Simulation summary

| Compound | Space group | System | Functional | Remark | Result |
|---|---|---|---|---|---|
| In5NP2As2 | No. 160 | - | DFT (r2SCAN) | - | minimum optical phonon frequency ω_min at the Γ point (imaginary modes negative) 33.22 cm^-1 |
| Mg3CdSTe3 | R3m | - | DFT (r2SCAN) | - | volume per atom 31.1 Å^3/atom |
| CaLu2S3 | No. 164 | - | DFT (r2SCAN) | - | volume per atom 20.3 Å^3/atom |
| SnGe2SeTe2 | No. 156 | - | DFT-LDA | - | minimum optical phonon frequency ω_min at the Γ point (imaginary modes negative) 60.94 cm^-1 |
| AgAlSe2 | P3m1 | +1.5% uniaxial strain along [1-100], other dimensions held | DFT (PBEsol) | - | minimum optical phonon frequency ω_min at the Γ point (imaginary modes negative) 49.34 cm^-1 |
| CdSnPAs | No. 24 | -2% biaxial strain parallel to (100) | HISS | - | volume per atom 25.9 Å^3/atom |
| ordered LaZn0.5Hg0.5HfAs3 | No. 6 | - | DFT-LDA | - | average DOS within approximately ±0.4 eV of the Fermi level 0.171 states/eV per atom |
| Cd2Ga2O5 | No. 160 | - | DFT (r2SCAN) | - | mass density 6.548 g/cm³; average nearest-neighbor distance 2.031 Å; cell length a 3.274 Å; cell parameter along the c axis 36.42 Å; average distance from the Ga site to its first coordination shell 2.020 Å |
| α-magnesium antimonide | - | +1% axial strain in the [0001] direction | DFT (r2SCAN) | - | strain energy 0.638 meV per atom; stress along the uniaxial loading direction (positive for tension) 0.787 GPa |
| Pt2Pb3Se2Te3 | No. 160 | - | vdW-DF-cx | - | volume per atom 26.0 Å^3/atom |
| ordered In0.25Ga0.75P0.25Sb0.75 | No. 25 | - | DFT (PBEsol) | - | heat of formation -0.11 eV atom⁻¹ |
| Cs2MgPbTe4 | No. 121 | - | DFT (PBEsol) | - | heat of formation -0.67 eV atom⁻¹ |
| NiCo2Pt | No. 123 | - | DFT-LDA | - | magnetic moment 1.13 μB/atom |
| HfTiAuCu | P4mm | - | SevenNet-0 (machine-learned potential) | - | volume per atom 16.8 Å^3/atom |
| TaNi2 | No. 65 | with the lattice vectors of TaRh2 | hybrid DFT (HSE06) | without LO-TO splitting | ω_max(Γ) 148 cm^-1 |
| HfTaWMo | No. 6 | - | rev-vdW-DF2 | - | average DOS within approximately ±0.2 eV of the Fermi level 0.983 states/eV per atom; ⟨v_F⟩ 4.293 10⁵ m/s |